{"compound": "titanium disulfide", "space_group": "R-3m", "method": "r2SCAN+rVV10", "density ρ [g/cc]": 2.93, "decomposition energy ΔEd (compound minus competing phases) [meV atom⁻¹]": 27, "cohesive energy of the solid [eV/atom]": 5.18, "experimental value": "TiS2 (P-3m1): density = 3.22 g/cm³ (approximate), cohesive energy = 4.94 eV per atom (heats of formation)"}
{"compound": "Mg14CdFeSi8O32", "space_group": "P-1", "method": "r2SCAN+U", "density ρ [g/cc]": 3.51, "decomposition energy ΔEd (compound minus competing phases) [meV atom⁻¹]": 10}
{"compound": "ZrReSi", "space_group": "P-62m", "method": "r2SCAN meta-GGA", "density ρ [g/cc]": 10.56, "cohesive energy of the solid [eV/atom]": 6.80, "DOS at EF [per eV per atom]": 0.24}
{"compound": "Bi2FeGaO6", "space_group": "R3", "method": "r2SCAN+U", "density ρ [g/cc]": 8.58, "decomposition energy ΔEd (compound minus competing phases) [meV atom⁻¹]": 36}
{"compound": "Li7Pd5", "space_group": "C2/m", "method": "r2SCAN meta-GGA", "density ρ [g/cc]": 5.74, "decomposition energy ΔEd (compound minus competing phases) [meV atom⁻¹]": 32, "cohesive energy of the solid [eV/atom]": 2.98, "DOS at EF [per eV per atom]": 0.23}
{"compound": "scandium antimonide", "space_group": "Pm-3m", "system": "spin-restricted", "method": "r2SCAN meta-GGA", "density ρ [g/cc]": 5.84, "cohesive energy of the solid [eV/atom]": 3.96, "DOS at EF [per eV per atom]": 0.779, "experimental value": "ScSb (Fm-3m): cohesive energy = 774 kJ/mol, or 4.01 eV per atom (heats of formation)"}
{"compound": "γ-MoNi3", "method": "r2SCAN meta-GGA", "density ρ [g/cc]": 9.79, "decomposition energy ΔEd (compound minus competing phases) [meV atom⁻¹]": -15, "cohesive energy of the solid [eV/atom]": 4.95, "DOS at EF [per eV per atom]": 0.75}
{"compound": "MoBe4Cd3Sn8P16", "space_group": "I-4", "method": "r2SCAN meta-GGA", "density ρ [g/cc]": 4.45, "decomposition energy ΔEd (compound minus competing phases) [meV atom⁻¹]": 105, "cohesive energy of the solid [eV/atom]": 3.42}
{"compound": "Ca7MgTa32O88", "space_group": "P312", "system": "spin-restricted", "method": "r2SCAN meta-GGA", "density ρ [g/cc]": 7.59, "cohesive energy of the solid [eV/atom]": 7.27}
{"compound": "Ca7Ta32VO88", "space_group": "P312", "method": "r2SCAN meta-GGA", "density ρ [g/cc]": 7.62, "decomposition energy ΔEd (compound minus competing phases) [meV atom⁻¹]": 9, "cohesive energy of the solid [eV/atom]": 7.28}
{"compound": "Bi8RhAs7S24", "space_group": "P1", "method": "r2SCAN+rVV10", "density ρ [g/cc]": 5.43, "decomposition energy ΔEd (compound minus competing phases) [meV atom⁻¹]": 72, "cohesive energy of the solid [eV/atom]": 3.31}
{"compound": "sigma-phase Nb2Pt", "method": "r2SCAN meta-GGA", "density ρ [g/cc]": 12.41, "decomposition energy ΔEd (compound minus competing phases) [meV atom⁻¹]": 4, "cohesive energy of the solid [eV/atom]": 6.69, "DOS at EF [per eV per atom]": 0.93}